Formula & System & Method & Remark & Result \\
\hline
amorphous oxide of In and Ga in the atomic ratio 1:2 & Ga atom (bonded to 4 O at 1.83 to 1.87 Å), non-defective cell, melt-quench realization 5 & r2SCAN & such values missed their lab check; a learned potential made the glass & quadrupole coupling C_Q of ⁷¹Ga 26.3 MHz; field-gradient asymmetry η 0.32 \\
amorphous oxide of In and Ga in the atomic ratio 1:5 & Ga atom (bonded to 4 O at 1.86 to 1.92 Å), non-defective cell, melt-quench realization 7 & HSE06 on r²SCAN geometries & such values missed their lab check; a learned potential made the glass & quadrupole coupling C_Q of ⁷¹Ga -24.1 MHz \\